DFT results

crystal & space group & method & remark & top optical phonon [cm⁻¹] \\
\hline
HfCs₂O₃ & Cmce & DFT-r2SCAN & without LO-TO splitting & 841 \\
AuBa₂LiAs₂ & P-6m2 & PET-OMAD-S (machine-learned potential) & without LO-TO splitting & 342 \\
FeAg₂GeSe₄ & Pmn2₁ & SevenNet-0 (machine-learned potential) & not the ground state; without LO-TO splitting & 219 \\
Co5Al4Pb & P4/mmm & DFT-r2SCAN & doubtful; without LO-TO splitting & 409 \\
IrSi4O10 & P4/ncc & BEEF-vdW & without LO-TO splitting & 1232 \\
Ag₂CaS₂ & P-3m1 & PET-MAD-S 1.6 (machine-learned potential) & without LO-TO splitting & 246 \\
TiMoPd4 & C2/m & DFT-PBEsol & without LO-TO splitting & 241 \\
CoLuC₂ & P4/nmm & PET-OMat-S (machine-learned potential) & without LO-TO splitting & 1166 \\
AlCo₅ & P4/mmm & EAM (force field) & doubtful: it relaxed to a cell whose proportions differ from the given one's by over 8%; without LO-TO splitting & 312 \\
La2AgAuIn4 & Amm2 & DFT-HSE06 & without LO-TO splitting & 161 \\
Mg2SnSiAs4 & I-42m & PET-MAD-S 1.6 (machine-learned potential) & without LO-TO splitting & 395 \\
Cd4HgZnS6 & P3m1 & PET-OMAD-S (machine-learned potential) & without LO-TO splitting & 317 \\